DFT results

When carbon incorporated on the oxygen sublattice in monoclinic HfO2 (3-fold Hf-coordinated O site, mean distance 2.08 Å, total magnetic moment 0 μB for q = +4 and 1 μB for q = +3, metastable configuration for q = +4) is calculated with r²SCAN + one-dimensional multiphonon theory with HSE06 coupling (remark: it has rearranged away from the named sites; other routes probably dominate; such values missed their lab check badly, and real capture can be far faster), the electron capture cross-section σn at 300 K via direct multiphonon emission, defect charge q = +4 before capture is 1.2e-19 cm².